First-principles data

the K2CdSnS4 (100) surface [I-4, tetragonal] (film 14.5 angstroms in thickness) was studied in HISS, where its VBM depth below vacuum equals 6.79 eV. Within GGA-PBEsol, the (11-20) surface of MgPbSnSe3 [P3m1] (8.3 Å film) is found to have a VBM depth below vacuum of 4.77 eV.